Simulation summary

MACE-MPA-0 (machine-learned potential) gives K₂UO₄ (potassium uranate) in #139 a formation energy of -2.8 eV/atom. In experiments on K2UO4 (I4/mmm), the formation enthalpy is -1921.3 kJ/mol (298 K).

AM05 gives BiIn₄Sb₃S₈ in #166 (remark: doubtful: it includes the strain energy of another functional's geometry) a formation energy of -0.4 eV/atom.

N12 gives Sn₂PbTe₃ in #71 (remark: doubtful: it includes the strain energy of another functional's geometry) a formation energy of -0.3 eV/atom.

r²SCAN predicts that BaCuO₂ (barium cuprate) in #152 has a formation energy of -1.8 eV/atom.

SOGGA gives ordered Zr₀.₇₅Ti₀.₂₅AuIn₂ in #139 a formation energy of -0.4 eV/atom.

vdW-DF gives InCdPSe in #160 (remark: doubtful: it includes the strain energy of another functional's geometry) a formation energy of -0.4 eV/atom.

r²SCAN gives L12 ZnCu₃ a formation energy of -0.1 eV/atom. In experiments on ZnCu3 (phase not stated), the formation enthalpy is -30.1 kJ/mol (298 K).

HSE gives Au₃GeSb in #2 (remark: doubtful: it includes the strain energy of another functional's geometry) a formation energy of 0.1 eV/atom.

vdW-DF-C09 predicts that TiAl₂PbO₆ in #15 (remark: doubtful: it includes the strain energy of another functional's geometry) has a formation energy of -2.8 eV/atom.

DFT-LDA gives CuK₄RbSb₂ in #166 (remark: doubtful: it includes the strain energy of another functional's geometry) a formation energy of -0.4 eV/atom.

WC gives RhGeO₄ in #65 (remark: doubtful: it includes the strain energy of another functional's geometry) a formation energy of -1.2 eV/atom.

r²SCAN gives CsPbIBr₂ (cesium lead iodide dibromide) in #31 a formation energy of -1.5 eV/atom.

r²SCAN predicts that Rh₅ScMg₄ in #123 has a formation energy of -0.6 eV/atom.

GGA-PBEsol predicts that ordered Zn₀.₂Cd₀.₈Se₀.₄Te₀.₆ in #8 has a formation energy of -0.4 eV/atom.

SevenNet-0 (machine-learned potential) predicts that RuW₄V₅ in #123 has a formation energy of -0.2 eV/atom.

PET-OMat-S (machine-learned potential) predicts that NiCuZn₄Se₈ in #216 has a formation energy of -0.2 eV/atom.

rVV10 predicts that a sheet of VPt3S4Se4 in Pm (1 layer) has a formation energy of -0.4 eV/atom.

r2SCAN+rVV10 gives WZrMn₂O₈ in #65 (remark: not the ground state) a formation energy of -2.6 eV/atom.

SevenNet-0 (machine-learned potential) gives ordered Mg₀.₂₅Cd₀.₇₅O in #47 a formation energy of -1.4 eV/atom.

DFT-LDA gives Ti3Te2Se2 in Pm (remark: doubtful: it includes the strain energy of another functional's geometry) a formation energy of -1.0 eV/atom.

vdW-DF-cx predicts that ordered BeGe₀.₅Si₀.₅P₂ in #82 (remark: doubtful: it includes the strain energy of another functional's geometry) has a formation energy of -0.3 eV/atom.

BLYP predicts that Ti2VSi3 in Amm2 (remark: doubtful: it includes the strain energy of another functional's geometry) has a formation energy of -0.2 eV/atom.

r2SCAN+D3(BJ) predicts that Rh₅V₄ in #139 has a formation energy of -0.4 eV/atom.

GGA-PBEsol gives monoclinic yttria in #12 a formation energy of -3.6 eV/atom. Experiment gives Y2O3 (cubic, Ia-3) a formation enthalpy of -1905 kJ/mol (298 K).